Simulation summary

m-hafnia, N-H pair (N_i–H_i), net spin 1 μB at charge +3 and 0 μB at charge +2, in a metastable form at charge +2
functional: HSE06
remark: the pair isn't bound at some charges; such values missed their lab check
emission FWHM at 0 K for electron capture in charge state +3: 0.48 eV